When substitutional In on an Hf site near the amorphous HfO2/amorphous In3GaZn2O8 interface (1.2 Å into the amorphous HfO2 from interface 1, at a site bonded to 6 O) is calculated with HISS (remark: one site in one model; the glass itself may hold the carrier; the same calculation in HSE06 missed its lab check), the transition level above valence band of amorphous In3GaZn2O8 (0/-1) is 0.25 eV.